Computed values

| Compound | Symmetry | Method | L* | a* | b* coordinate in CIELAB colour space | C* value in CIELAB color space |
|---|---|---|---|---|---|---|
| AlPt6La2 | P-3m1, no. 164 | DFT-r2SCAN | 79 | -2 | 1 | 2 |
| Sc2Si3 | Fdd2, no. 43 | DFT-r2SCAN | 80 | -1 | 2 | 2 |
| Hf2MnAl | P4/mmm | DFT-r2SCAN | 79 | 0.00 | -4 | 4 |
| Al5RhSc | P4/mmm, no. 123 | DFT-r2SCAN | 78 | -1 | 3 | 3 |